Calculated properties

HfAg₂Br₆ in R3̄; hybrid DFT (HSE06); computed energy band gap: 3.6 eV
distrontium rhodate (Sr₂RhO₄) in I4/mmm; DFT (r2SCAN); interband part of Im ε(ω) at a photon energy of 0.5 eV: 0.59; interband part of Im ε(ω) at a photon energy of 0.75 eV: 0.18; interband part of Im ε(ω) at a photon energy of 1 eV: 0.03; interband part of Im ε(ω) at a photon energy of 1.25 eV: 0.18; interband part of Im ε(ω) at a photon energy of 1.5 eV: 1.0; interband part of Im ε(ω) at a photon energy of 2 eV: 2.4